Sc7AlN8 (space group C2/m) by DFT (PBEsol) -> minimum first-shell distance around Sc 2.198 angstrom, distance from Sc to its farthest first-shell neighbor 2.284 angstrom
ScAl2N3 (space group Cm, no. 8) by DFT (PBE) -> minimum first-shell distance around Sc 2.025 angstrom, distance from Sc to its farthest first-shell neighbor 2.142 angstrom
KSc2CuO4 (space group C2/m) by DFT (PBEsol) -> minimum first-shell distance around Sc 1.986 angstrom, distance from Sc to its farthest first-shell neighbor 2.176 angstrom
ScSbSeTe2 (space group P2_1/m, no. 11) by r2SCAN+D3(BJ) -> minimum first-shell distance around Sc 2.657 angstrom, distance from Sc to its farthest first-shell neighbor 3.056 angstrom